First-principles data

| crystal | system | functional | remark | initial-state In 1s binding-energy shift (relative to its element's mean in the defect-free film) [eV] | initial-state In 1s binding-energy shift (relative to the same atom without the defect) [eV] |
|---|---|---|---|---|---|
| amorphous InGaZnO4 | In atom (bonded to 6 O; 3.91 Å from the defect) (the higher in shift of 2 such) at an O vacancy holding one H (charge -1; as H on metal; the missing O was bonded to 2 In and 2 Zn; nearest metals In at 2.0 Å, Zn at 2.0 Å, In at 2.5 Å, Zn at 2.8 Å and Ga at 3.6 Å) | r²SCAN | not checked against measurements; a learned potential made the glass; it may ionize in a larger cell; metals trap two of the electrons, and in HSE06 such forms are almost never as stable as charge +1; without the cell's charged background, about 0.2 eV higher per unit of positive charge; with the core hole its sign may differ | 0.29 | 0.26 |